vdW-DF2 run on Ca3Ag3As2Sb in P-62m, (10-10) surface, 18.7 Å film finished: work function = 2.7 eV
r²SCAN+D3(BJ)-ATM run on Ag3SiTe4 in I-42m, (100) surface, 15.4 Å film finished: work function = 4.5 eV
r2SCAN run on LuRhSn in P6̄2m, #189, (101̄0)-oriented surface, 13.0 Å thick film finished: work function = 3.9 eV
HSE06 run on dihafnium nitride (Hf₂N) in Pnnm, #58, (001)-oriented surface, 6.4 Å thick film finished: work function = 3.3 eV
HSE06 run on IrAu8 in I4/mmm, (110) surface, 6.1 Å film finished: work function = 5.0 eV
HSEsol run on Ca₂Pd₆As₃ in P6̄2m, #189, (101̄0)-oriented surface, 6.3 Å thick film finished: work function = 3.9 eV
PBEsol run on HfNb₂Si₂, (100)-cut slab, roughly 10 angstroms thick, using the ordered phase's crystallographic axes, outermost niobium atoms replaced by titanium finished: work function = 4.1 eV
r2SCAN run on Mg₄PtPdGe₂, (112̄0)-cut slab, thickness ≈ 9 Å, Zn substituted for the outermost Mg finished: work function = 4.6 eV
PBEsol run on RhCo in I4₁/amd, #141, (001)-oriented surface, 12.9 Å thick film finished: work function = 5.0 eV
LDA run on CuAl5 in P4/mmm, (101) surface, 8.2 Å film finished: work function = 3.9 eV
r2SCAN run on D019 MoIr₃, (101̄0)-oriented surface, 14.2 Å thick film finished: work function = 4.9 eV
PBEsol+SOC run on NdNiSb₂ in P4/nmm, #129, (100)-oriented surface, 4.3 Å thick film finished: work function = 3.9 eV
PBEsol run on SrRhZn in P4/nmm, (100) surface, 6.7 Å film finished: work function = 3.3 eV
r2SCAN run on SrNiSiN in P4/nmm, (100) surface, 7.5 Å film finished: work function = 2.9 eV
r²SCAN+SOC run on BaCu₂Ga₅ in Immm, #71, (010)-oriented surface, 7.1 Å thick film (remark: doubtful) finished: work function = 3.7 eV
OFR2 run on HfZrZn₄ in Immm, #71, (100)-oriented surface, 4.3 Å thick film finished: work function = 4.2 eV
PBEsol run on Zr2Nb2Pd in I4/mmm, (101) surface, 9.8 Å film finished: work function = 3.4 eV
HSE06 run on PtV₂Te₆, As_Te center (next to 1 Pt and 2 V) in a sheet, substitution level 1/18 finished: work function = 5.1 eV
PBEsol run on Ir₂Cu₃ in R3̄m, #166, (101̄1)-oriented surface, 6.9 Å thick film finished: work function = 5.0 eV
PBEsol run on Sc₆SiSe₅, (010)-cut slab, parent-cubic {110} orientation, thickness of about 12 Å, with replacement of the outermost scandium by iron finished: work function = 4.8 eV
PBEsol run on Y₃PSe₂, (101̄0)-cut slab, parent-cubic {211} orientation, thickness of about 14 Å, with replacement of the outermost yttrium by scandium finished: work function = 3.6 eV
r2SCAN run on TiTa2Ru4Al, (110) film, about 9 Å thick, with Ir for the outermost Al finished: work function = 4.7 eV
HISS run on ScW in P4/nmm, #129, (110)-oriented surface, 9.1 Å thick film finished: work function = 4.0 eV
HSEsol run on V₂AlN in P6₃/mmc, #194, (112̄0)-oriented surface, 4.3 Å thick film finished: work function = 4.0 eV